Computed values

Compound; Space group; Method; Result
MgZn2SeTe2; Imm2, No. 44; DFT (PBEsol); "relative permittivity ε_r (electronic contribution, averaged over directions) 7.315; direction-averaged n(0) 2.705"
Hf2NiAl; Pmm2, No. 25; DFT (PBEsol); "transverse sound velocity v_t of the polycrystalline aggregate 1.701 km/s; Debye temperature from elastic constants 222.2 K"